DFT results

| Formula | Case | Functional | Remark | Reaction barrier with respect to the adsorbed initial state [eV] | ΔE_TS (vs. separated reactants) [eV] | E_a,rev (from adsorbed products) [eV] |
|---|---|---|---|---|---|---|
| NH₂/H-terminated Si(100)-(2×1) (one of each per dimer, all NH₂ on the same side of the dimer row) | reaction N-H* + AlMe3 → N-AlMe2* + CH4 (first ligand exchange), A_cell = 1.18 nm² | rev-vdW-DF2//r2SCAN+rVV10 | r2SCAN+rVV10 missed its lab check on barriers | 1.02 | -0.25 | 1.16 |